formula, symmetry, theory, result
Mg4AgGa5, "P4/mmm, no. 123", DFT (r2SCAN), volume per atom 18.0 Å^3/atom
Hf3CuSi3, C2/m, DFT (r2SCAN), 11 component of the elastic stiffness tensor in Voigt notation 306 GPa; 12 component of the elastic stiffness tensor in Voigt notation 109 GPa; 13 component of the elastic stiffness tensor in Voigt notation 74.8 GPa; 22 component of the elastic stiffness tensor in Voigt notation 252 GPa; 23 component of the elastic stiffness tensor in Voigt notation 122 GPa; 33 component of the elastic stiffness tensor in Voigt notation 294 GPa